First-principles data

[AMSET without the carriers' screening of phonons (r²SCAN's bands fitted to HSE06's, with spin-orbit coupling)] rhombohedral Ca₂AsBr (space group R3̄m, No. 166): POP share of the total hole scattering rate at 900 K (pure crystal) = 95 %, AMSET peak σS² along the most favorable axis divided by σS² along the least favorable axis at equal p-type doping and 900 K = 77.6, maximum p-type power factor along the best axis at 900 K from AMSET = 7.5 μW/(cm K²), σ (p = 10¹⁹ cm⁻³, 900 K, AMSET) = 1 S/cm, AMSET carrier mobility at a p-type doping level of 10¹⁹ cm⁻³ and T = 900 K = 1 cm²/(V s)
[r2SCAN] cubic LiTCB (space group P4̄3m, No. 215): attenuation length at a wavelength of 30.4 nm from time-dependent DFT = 35.1 nm, attenuation length at a wavelength of 58.4 nm from time-dependent DFT = 24.8 nm, TDDFT reflectance at 30.4 nm = 0.26 %, TDDFT reflectance at 58.4 nm = 2.5 %
[r2SCAN] hexagonal NdCuSn (space group P6₃mc, No. 186): formation energy = -0.66 eV per atom
[r²SCAN+rVV10] Ba3LaO4 (space group C2/m), (100) surface: surface energy σ = 0.57 J m⁻²